DFT results

the gas-phase ion-pair formation e⁻ + LuOCl → LuO⁺ + Cl⁻ + e⁻
functional: PBE0-D3(BJ)//ωB97X-D3(BJ)
remark: not checked against measurements
thermodynamic energy threshold E<sub>thr</sub> at 0 K: 7.72 eV

dissociative electron capture by gaseous SnH(NH<sub>2</sub>) to form the SnH⁻ anion and neutral NH<sub>2</sub>
functional: PBE0-D3(BJ)//ωB97X-D3(BJ)
remark: not checked against measurements
thermodynamic energy threshold E<sub>thr</sub> at 0 K: 1.90 eV

dissociative electron attachment to gas-phase BaCl yielding Cl⁻ and Ba
functional: PBE0-D3(BJ)//ωB97X-D3(BJ)
remark: not checked against measurements
thermodynamic energy threshold E<sub>thr</sub> at 0 K: 1.25 eV

gas-phase dissociative electron attachment e⁻ + MeOH → OCH3⁻ + H, parent molecule: methanol
functional: CCSD(T)//ωB97X-D3(BJ)
remark: not checked against measurements
thermodynamic energy threshold E<sub>thr</sub> at 0 K: 2.90 eV

gas-phase DEA channel BCl<sub>2</sub>(OH) + e⁻ → BCl<sub>2</sub> + OH⁻
functional: PBE0-D3(BJ)//ωB97X-D3(BJ)
remark: not checked against measurements
thermodynamic energy threshold E<sub>thr</sub> at 0 K: 4.55 eV

gas-phase dissociative ionization e⁻ + YEtCl2 → YEtCl⁺ (rearranged) + Cl + 2 e⁻
functional: CCSD(T)//ωB97X-D3(BJ)
remark: not checked against measurements
thermodynamic energy threshold E<sub>thr</sub> at 0 K: 11.30 eV

the gas-phase dissociative ionization e⁻ + GaCp → Ga + Cp⁺ + 2 e⁻
functional: PBE0-D3(BJ)//ωB97X-D3(BJ)
remark: not checked against measurements
thermodynamic energy threshold E<sub>thr</sub> at 0 K: 11.84 eV

reaction HfCl(NH<sub>2</sub>)<sub>3</sub>(g) + e⁻ → Hf(NH<sub>2</sub>)<sub>3</sub>⁻(g) + Cl(g)
functional: PBE0-D3(BJ)//ωB97X-D3(BJ)
remark: not checked against measurements
thermodynamic energy threshold E<sub>thr</sub> at 0 K: 5.27 eV